DFT results

- bilayer of GaSe-type Ga2SSe (S-Ga-Ga-Se from the bottom) on HfS2 in AbC AbbA stacking, sites lettered from the bottom, anions in capitals, strained to a common lattice: rev-vdW-DF2 (remark: not checked against measurements; sensitive to the choice of valence shells) interlayer distance between facing atomic planes 3.001 Å